DFT results

Ac2InGe2 (P4/mbm, No. 127), (301) slab by DFT-PBEsol → surface energy σ 0.89 J/m²
Tl5SrTiVS8 (P21), (101) surface by r2SCAN+rVV10 → ionization potential (IP) 5.30 eV
SnSb4As3 (R3m) by DFT-r2SCAN → formation energy per atom 0.01 eV per atom
Mg3Zr4N7 (Cmmm) by r2SCAN+rVV10 → total magnetic moment per atom 0.00 μ_B/atom
Ni5Mn3O12 (R-3, No. 148) by r2SCAN+U → bulk modulus B_0 209 GPa
NiFe2GaTe2 (P63/mmc) by DFT-r2SCAN → volume per atom 20.3 Å3/atom
Hf3GeN (Cmcm, No. 63) by DFT-r2SCAN → bulk modulus B_0 181 GPa
LiPtAsO5 (P-1) by DFT-r2SCAN → bulk modulus B_0 82 GPa
AlBS3 (Cc, No. 9), (111) slab by DFT-r2SCAN (remark: may be polar) → surface energy σ 0.38 J/m²
CsAgCdTe2 (Pnma, No. 62), temperature: 300 by Boltzmann equation in the hybrid HSE06+D3 → mean phonon thermal conductivity at 300 K from Boltzmann transport with the HSE06 hybrid functional 0.61 W/mK, smallest principal value of the HSE06 BTE lattice thermal conductivity tensor at 300 K 0.51 W/mK, max-to-min anisotropy ratio of the phonon thermal conductivity at 300 K from HSE06 BTE calculations 1.30, mean frequency-normalised phonon linewidth at 300 K from HSE06 Boltzmann transport 4.69 %, coherence (tunnelling) conductivity normalised to total κ_L at 300 K (HSE06 + BTE) 19.39 %
RuSi7 (R-3, No. 148) by DFT-r2SCAN → total magnetic moment per atom 0.00 μ_B/atom
Be3SiAs2Se2 (Pmc2_1, No. 26) by DFT-HSE06 → min[E_CB2(k) − E_CB1(k)] for k near the CBM (HSE06, up to 5 eV) 0.17 eV
Hf3Al7Si2 (I-4m2, No. 119), (114) slab by DFT-r2SCAN → surface energy σ 1.62 J/m²
NaLiYScSeS3 (R3m, No. 160) by DFT-HSE06 → theoretical E_g^dir 3.29 eV
Y2RhIrTe2 (I-42d), (110) surface by r2SCAN+rVV10 → surface energy σ 1.19 J/m²
Lu2O3 (C2/m) by PBE0 → electronic part of the relative permittivity (ε_el) 3.65, wavenumber of the lowest optical phonon at the Γ point 55 cm-1, maximum phonon frequency ω_max at Γ (with NAC) 692 cm-1 [experiment: Lu2O3 (Ia-3): electronic permittivity = 4]